First-principles data

1. monoclinic Al₄Ni [C2/m, #12], neutral missing Al atom (v_{Al}), 30-atom supercell: GGA-PBEsol density of states within about 0.4 eV of the Fermi level 0.416 states/eV per atom
2. monoclinic NbTa₂C₃ [C2/m, #12]: GGA-PBE density of states within about 0.4 eV of the Fermi level 0.314 states/eV per atom
3. trigonal zirconium(IV) telluride [P3̄m1, #164], substitutional I impurity at the Te site (I_{Te}), doped with 25% iodine and biaxially strained by +1% in the (0001) plane: SCAN density of states within about 0.4 eV of the Fermi level 0.435 states/eV per atom
4. hexagonal nickel monoselenide [P6₃/mmc, #194], neutral Ni-on-Se antisite (Ni_{Se}), 32-atom supercell: GGA-PBEsol density of states within about 0.4 eV of the Fermi level 0.783 states/eV per atom
5. NbMnC [Pnc2], N substituting for C (next to 2 Mn and 4 Nb), 1 in 8: r2SCAN meta-GGA density of states within about 0.4 eV of the Fermi level 0.476 states/eV per atom, spin polarisation near the Fermi level 9.62 %, net spin moment of the cell 17.38 μB, largest spin moment on one atom 2.567 μB
6. germanium: GGA-PBEsol density of states within about 0.4 eV of the Fermi level 0.038 states/eV per atom
7. hexagonal Ta₄C₃Si [P6₃/mmc, #194], substitutional As impurity at the Si site (As_{Si}), doped with 25% arsenic: GGA-PBEsol density of states within about 0.4 eV of the Fermi level 0.358 states/eV per atom
8. TiZnTe4 [P2/m]: r2SCAN meta-GGA density of states within about 0.4 eV of the Fermi level 0.415 states/eV per atom
9. orthorhombic Ta₂ZrC₃ [Immm, #71]: r2SCAN meta-GGA density of states within about 0.4 eV of the Fermi level 0.269 states/eV per atom
10. Heusler InAg₂Li, substitutional Ga impurity at the Li site (Ga_{Li}), 1 out of 8: GGA-PBE density of states within about 0.4 eV of the Fermi level 0.279 states/eV per atom
11. trigonal TiMoSe₂Te₂ [P3m1, #156], neutral Te-on-Se antisite (Te_{Se}) (next to 3 Mo), 24-atom supercell: optB88-vdW density of states within about 0.4 eV of the Fermi level 0.388 states/eV per atom
12. α-Rh₂As, neutral As-on-Rh antisite (As_{Rh}), 24-atom supercell: GGA-PBEsol density of states within about 0.4 eV of the Fermi level 0.335 states/eV per atom
13. RuPtO4 [Cmmm], Cl substituting for O (next to 1 Pt and 2 Ru), 1 in 16: GGA-PBE density of states within about 0.4 eV of the Fermi level 0.566 states/eV per atom
14. GeSi6C [Pm]: GFN1-xTB (tight binding) density of states within about 0.4 eV of the Fermi level 0.127 states/eV per atom
15. NbW2Mo [Pmmm], Ta substituting for Nb, 25% Ta: r2SCAN meta-GGA density of states within about 0.4 eV of the Fermi level 0.421 states/eV per atom
16. body-centered cubic elemental lithium: PW91 density of states within about 0.4 eV of the Fermi level 0.477 states/eV per atom
17. triclinic Sn₃PtP₂ [P1, #1], substitutional Ge impurity at the P site (Ge_{P}) (site 1 of 4), doped with 25% germanium: GGA-PBE density of states within about 0.4 eV of the Fermi level 0.299 states/eV per atom
18. Mn6CuAlC2 [P4/mmm], Li substituting for Mn (site 1 of 3), 1 in 24: GGA-PBEsol density of states within about 0.4 eV of the Fermi level 0.842 states/eV per atom, spin polarisation near the Fermi level -9.01 %, net spin moment of the cell 35.73 μB, largest spin moment on one atom 2.253 μB
19. rhombohedral InAl₃Sb₃N [R3m, #160]: TPSS density of states within about 0.4 eV of the Fermi level 0.331 states/eV per atom, energy of mixing from In4Sb3N and Al4Sb3N in the P-43m structure -12.50 meV/atom
20. rhombohedral Sn₂Ge₅Si [R3m, #160]: rev-vdW-DF2 density of states within about 0.4 eV of the Fermi level 0.084 states/eV per atom
21. tetragonal Pd₂SrAs₂ [I4/mmm, #139], neutral As-on-Pd antisite (As_{Pd}), 25-atom supercell: r2SCAN meta-GGA density of states within about 0.4 eV of the Fermi level 0.384 states/eV per atom
22. trigonal CrNbW₂N₄ [P3m1, #156], substitutional S impurity at the N site (S_{N}) (site 6 of 8), doped with 4.17% sulfur: r2SCAN meta-GGA density of states within about 0.4 eV of the Fermi level 0.442 states/eV per atom
23. rhombohedral Ga₂PSb [R3m, #160], substitutional Cd impurity at the Ga site (Cd_{Ga}) (next to 1 P and 3 Sb), doped with 12.5% cadmium: GGA-PBEsol density of states within about 0.4 eV of the Fermi level 0.154 states/eV per atom
24. tetragonal Mg₂AsH [P4/mmm, #123]: GGA-PBE density of states within about 0.4 eV of the Fermi level 0.066 states/eV per atom